Computed values

According to HSE06 on r2SCAN geometries, an O atom (bonded to 3 In and 1 Ga at 1.95 to 2.36 Å) in non-crystalline In–Ga–Zn oxide with [In]:[Ga]:[Zn] = 3:2:1 (defect-free, melt-quenched sample 8) (remark: such values missed their lab check; a learned potential made the glass) has a ¹⁷O NMR quadrupolar coupling parameter C_Q of 1.70 MHz. At the ωB97M-V/SMD//B3LYP-D4 level, Si–N bond cleavage by aqueous H2PO4⁻ in the silicon nitride cluster model Si(NHSiH3)2(NH2)-NH2 (3 additional explicit water molecules, 1 M etchant, associative mechanism) (remark: this method missed its lab check; ωB97M-V's Si-N barriers are far below those from measured etch rates) shows a gas-phase electronic contribution to the activation free energy at 25 °C of 4.2 kJ mol⁻¹, a continuum solvation contribution to the Gibbs energy of activation at 25 °C of -38.0 kJ mol⁻¹, a zero-point component ΔE_ZPE of the Gibbs activation energy at 25 °C of 13.6 kJ mol⁻¹, a thermal correction to ΔH‡ at 25 °C (ZPE not included) of 0.6 kJ mol⁻¹ and a −TΔ‡S (25 °C) of 53.0 kJ mol⁻¹. At the r2SCAN ΔSCF level, La on Al's site next to interstitial O in alpha-Al2O3 in R-3c (charge -2, atom: Al with 6 O at 1.77 to 2.31 Å, 3.9 Å from the defect) (remark: such values missed their lab check, which had only other elements) shows an Al 2p core-level shift (CLS) referenced to the ideal bulk crystal of -0.70 eV, an initial-state term of ΔE_B(Al 2p) (defective minus perfect crystal) of -0.71 eV and a core-hole screening component of the aluminum 2p XPS chemical shift vs. the defect-free crystal of 0.01 eV. At the r2SCAN+rVV10 on rev-vdW-DF2 geometries level, an ordered monolayer of the thiol C4H10S (R-SH → RS* + H*, R = butyl, H* on a surface anion) on clean β-Ga2O3 (010) surface (remark: this kind of calculation missed its lab check) shows a molecular areal density of lowest energy per molecule (candidates 1.46, 2.91 and 4.37) of 1.46 molecules/nm². At the r²SCAN level, a N interstitial defect in Mo2C in Pbcn, #60 (energetically most favorable site, N dislodges C and takes its place, 6 Mo and 1 C around N, host C moved off regular sites) shows a shortest N-Mo interatomic distance of 2.05 Å, a shortest N-C interatomic distance of 2.56 Å and a distance from N to the nearest ideal C lattice site (vacant) of 0.20 Å. At the PBEsol at r2SCAN's lattice level, a S dopant on a C site neighboring a P dopant on a Si site in 4H-SiC (4H, q = +1, Cs symmetry) shows a ⟨d(P–C)⟩ over 3 C neighbors of the defect P of 1.804 Å. At the HSE06 ΔSCF on r2SCAN+rVV10 geometries level, an O atom (in C4H8O; bonded to C, and to Si of the surface) of reacted butanal (turned into C5H11O (with CH3 from the slab, on Si)) on amorphous SiO2 with 2.1 OSiMe3 and 2.1 OH per nm² (coverage 0.69 per nm²) (remark: not checked against measurements; one small patch, and a learned potential made the glass; the surface is metastable, as it has a lower form; other products may be lower) shows a core-level O 1s binding-energy shift (relative to O bonded to C in gaseous butanal) of -1.69 eV. According to ωB97X-D3(BJ), the transition state of the gas-phase silylation Co(Me-amd)2 + Si2H6 → Co(Me-amd)(SiH3) + SiH3N(C(CH3)(NCH3))(CH3) (quartet path; Me-amd: N,N'-dimethylacetamidinate) has a bond-breaking Co···N distance of 2.05 Å, a Mayer bond order of the breaking Co–N bond of 0.51, a Si–Si distance of the bond being broken of 2.40 Å, a MBO of the breaking Si–Si bond of 0.85, a distance between the Co and Si atoms of the bond being made of 3.06 Å and a Mayer bond order of the forming Co-Si bond of 0.13. At the r²SCAN level, Zn-Hf co-doped wurtzite AlN with 16.7% Zn and 16.7% Hf on the cation sites ((0001)-oriented film at +3% biaxial strain, single Al32Zn8Hf8N48 special quasirandom structure, lowest unconstrained polarization-switching path found for 48 formula units) (remark: not checked against measurements) shows a barrier height for polarization switching of 57.0 meV per formula unit. According to r2SCAN+rVV10, the reaction O-H* + O-TiCl3* → (O)2TiCl2* + HCl (later ligand exchange; following O-H* + TiCl4 → O-TiCl3* + HCl; the grafted Ti is bonded to two O and one OH of the surface) on monoclinic HfO2(001) hydroxylated to 7.6 bridging OH/nm² (cell area 1.06 nm²) (remark: not checked against measurements) has an E(separated products) − E(initial state) of 2.18 eV and a ΔE (reaction, separated products, best site found) of 0.92 eV. At the harmonic transition-state theory on rev-vdW-DF2 level, the reaction Si2Cl6* → 2 SiCl3* on Co/Si-terminated CoSi(100) precovered with 1.3 iPr-amd per nm² (1.56 nm² cell, iPr-amd: N,N'-diisopropylacetamidinate) (remark: this method missed its lab check on clean surfaces' barriers; only an estimate, as no saddle converged; may be too fast, as any rise to the separated fragments isn't counted) shows a log10(k_1/s⁻¹), forward step, T = 200 °C of 7.8, a log10(k_1/s⁻¹), forward step, T = 300 °C of 8.6, a log10(k_1/s⁻¹), forward step, T = 400 °C of 9.2 and a log₁₀ of the reaction probability per gas-surface collision at 300 °C, without blocking by the layer of 0.0. According to r²SCAN, a Zr dopant on an Al site neighboring a Ca dopant on an Al site in 2H-AlN (charge 0, atom: Zr with 5 N at 2.00 to 2.82 Å, part of the defect) has a ground-state Bader charge of Zr of 2.24 e.